GdCu2In (Fm-3m), (110) surface, 9.3 Å film; DFT-HSE06; calculated bandgap: 0.00 eV
GaMg (P-6m2), (11-20) face, 6.3 Å thick layer; DFT-HSE06; calculated bandgap: 0.00 eV